hybrid DFT (HSE06) predicts that O interstitial defect in the vicinity of the orthorhombic Hf₀.₅Zr₀.₅O₂(100)/a-SiO₂ interface (5.6 Å into the orthorhombic Hf0.5Zr0.5O2 from interface 2, bonded to 2 Hf + 1 O at charge 0, bonded to 2 Hf + 1 Zr at charge -2) (remark: one site in one model; a metastable level; this method missed its lab check) has a vertical -1 → -2 transition level above the valence band maximum of orthorhombic Hf₀.₅Zr₀.₅O₂ of 3.62 eV, a lattice relaxation energy following the vertical -1 → -2 transition of 1.86 eV, a vertical -2 → -1 transition level above the valence band maximum of orthorhombic Hf₀.₅Zr₀.₅O₂ of 0.38 eV, a lattice relaxation energy following the vertical -2 → -1 transition of 1.38 eV and a mass-weighted displacement ΔQ between charge states -1 and -2 of 3.2 amu^½ Å.